DFT results

4H-SiC [P6_3mc, no. 186], fluorine-nitrogen pair (F_C–N_C), 4H polytype, charge -1, spin 1/2, on the hexagonal site of C and the quasi-cubic site of C, about C1 symmetry by DD-PBE0 on HSE06 geometries => combined contribution of all carbon atoms to the net spin magnetisation 0.27 electrons, combined contribution of all fluorine atoms to the net spin magnetisation 0.03 electrons, combined contribution of all nitrogen atoms to the net spin magnetisation 0.00 electrons, combined contribution of all silicon atoms to the net spin magnetisation 0.70 electrons